formula	space group	case	method	result
KAuO2	Pmmm	temperature: 300	r²SCAN	largest principal value of the r2SCAN BTE lattice thermal conductivity tensor at 300 K 30.04 W m⁻¹ K⁻¹; r2SCAN phonon thermal conductivity κph in the direction of poorest heat conduction at 300 K 2.08 W m⁻¹ K⁻¹; r2SCAN anisotropy ratio (max/min) of the lattice thermal conductivity κL at 300 K 14.4; mean κ_lat at 300 K with no phonon–isotope scattering (r2SCAN phonon BTE) 11.65 W m⁻¹ K⁻¹; r2SCAN average phonon linewidth-to-frequency ratio at 300 K 2.3 %; proportion of κL due to wave-like phonon tunnelling at 300 K (Boltzmann equation, r2SCAN) 1 %
SbAsO4	#62	-	HSE	calculated band-gap energy 4.63 eV
LiMgPt2Sb2	#160	-	r²SCAN	integrated solar absorptance A_sol of an optically flat surface 29 %; plasmonic quality factor −ε1/ε2 at 633 nm 2.80; reflectance R at λ = 633 nm 81 %; visible light transmission (VLT) at 10 nm film thickness 71 %
Zr4PtCd	#123	-	GGA-PBEsol	enthalpy of formation -0.42 eV/atom
ThN6	#176	-	r²SCAN	density 4.16 g/cm^3; ΔE vs. competing phases 443 meV per atom; cohesion energy 5.13 eV/atom; density of states at the Fermi level 0.61 per eV per atom
Sr2ZrO4	#61	-	r²SCAN	ion-clamped dielectric constant (r²SCAN) 3.84
LiMgAsO4	#62	-	r2SCAN+rVV10	V/N 10.6 Å³/atom
K2RhInH6	#225	-	HSE	net spin moment 0.00 μB per atom